PdAuSn8 in C222 | PBEsol | lattice constant a: 6.454 Å | lattice constant b: 11.49 Å | lattice constant c: 6.487 Å | density: 8.649 g/cm³ | mean distance to the nearest neighbour: 2.791 Å | shortest distance from Sn to its first shell of neighbours: 2.779 Å